First-principles data

With HSE, we obtain for Be$_3$ZnTe$_4$ [P$\bar{4}$3m] (remark: doubtful: it includes the strain energy of another functional's geometry) a ΔE$_{mix}$ vs. F$\bar{4}$3m ZnTe and F$\bar{4}$3m BeTe of 21.98 meV atom⁻¹.